Within PBEsol, a sheet of In4AlGaSe6 is found to have a ΔE_mix vs. isostructural 2D In2GaSe3 and 2D In2AlSe3 of 0.507 meV atom⁻¹.